Calculated properties

1. tetragonal V4GaPb [P4/mmm]: DFT-r2SCAN near-Fermi-level density of states (DOS, window half-width ≈ 0.2 eV) 0.591 states/eV per atom
2. cubic MgPtNiIn [F-43m], ε = +2% along [111], all other strain components zero: optB88-vdW near-Fermi-level density of states (DOS, window half-width ≈ 0.2 eV) 0.536 states/eV per atom, ⟨v_F⟩ 6.537 10⁵ m/s, E(ε) − E(0) 4.100 meV/atom, uniaxial stress (tension positive) 3.859 GPa
3. rhombohedral IrRh2CoAl4 [R-3m]: DFT-PBEsol near-Fermi-level density of states (DOS, window half-width ≈ 0.2 eV) 0.395 states/eV per atom
4. Ag2CuSiSe4 [I-42m]: DFT-r2SCAN near-Fermi-level density of states (DOS, window half-width ≈ 0.2 eV) 0.658 states/eV per atom
5. orthorhombic HfIrCu [Cmcm]: DFT-HSE06 near-Fermi-level density of states (DOS, window half-width ≈ 0.2 eV) 0.465 states/eV per atom
6. body-centered cubic strontium, (111)-plane biaxial strain: -0.75%: DFT (LDA) near-Fermi-level density of states (DOS, window half-width ≈ 0.2 eV) 0.989 states/eV per atom, ⟨v_F⟩ 3.325 10⁵ m/s, E(ε) − E(0) 0.674 meV/atom, average in-plane normal stress (+ tensile, − compressive) -0.289 GPa
7. orthorhombic PtNO2F6 [Cmmm], under 6 GPa pressure: DFT (LDA) near-Fermi-level density of states (DOS, window half-width ≈ 0.2 eV) 0.787 states/eV per atom, largest atomic spin magnetic moment 0.000 μB
8. cubic yttrium monoarsenide [Pm-3m], using the YSb cell parameters: DFT-HSE06 near-Fermi-level density of states (DOS, window half-width ≈ 0.2 eV) 0.247 states/eV per atom
9. cubic TaTi2 [Fd-3m]: DFT-PBEsol near-Fermi-level density of states (DOS, window half-width ≈ 0.2 eV) 1.822 states/eV per atom, near-E_F spin polarization 5.88 %, largest atomic spin magnetic moment 0.493 μB
10. Hf2Mn4Al3 [P-3m1]: MN15-L near-Fermi-level density of states (DOS, window half-width ≈ 0.2 eV) 0.685 states/eV per atom, near-E_F spin polarization -43.03 %, largest atomic spin magnetic moment 3.495 μB
11. tetragonal Ti2NiCd5 [I4/mmm]: DFT-PBEsol near-Fermi-level density of states (DOS, window half-width ≈ 0.2 eV) 0.778 states/eV per atom, shear modulus (VRH average) 38.80 GPa, E_VRH 103.4 GPa, elastic constant C11 132.8 GPa, elastic constant C12 87.44 GPa, elastic constant C13 88.48 GPa
12. cubic Ca2Rh [Fm-3m]: OFR2 near-Fermi-level density of states (DOS, window half-width ≈ 0.2 eV) 0.784 states/eV per atom, ⟨v_F⟩ 3.938 10⁵ m/s
13. hexagonal Sc4InSnC2 [P-6m2], using the Ti4InSnC2 cell parameters: GAM near-Fermi-level density of states (DOS, window half-width ≈ 0.2 eV) 0.476 states/eV per atom
14. orthorhombic Sr4AuZn3 [Pmm2], (001)-plane biaxial strain: -3%: DFT-HSE06 near-Fermi-level density of states (DOS, window half-width ≈ 0.2 eV) 0.673 states/eV per atom, average in-plane normal stress (+ tensile, − compressive) -1.230 GPa
15. rhombohedral Mo2ZnC [R-3m]: DFT-PBEsol near-Fermi-level density of states (DOS, window half-width ≈ 0.2 eV) 0.731 states/eV per atom, ⟨v_F⟩ 3.665 10⁵ m/s, shear modulus (VRH average) 80.02 GPa, E_VRH 210.4 GPa, elastic constant C11 335.7 GPa, elastic constant C12 74.99 GPa
16. hexagonal ordered Ta3Ga0.5Al0.5 [P-6m2]: DFT-r2SCAN near-Fermi-level density of states (DOS, window half-width ≈ 0.2 eV) 1.252 states/eV per atom